When Y3IrRhPtZn3 (#143) is calculated with DFT (LDA), the density of states within about 0.4 eV of the Fermi level is 0.558 states/eV per atom.
When a (0 1 0)-oriented YScMn2CSi2 surface (#8) (9.2 Å thick layer) is calculated with DFT (PBEsol), the work function is 4.00 eV.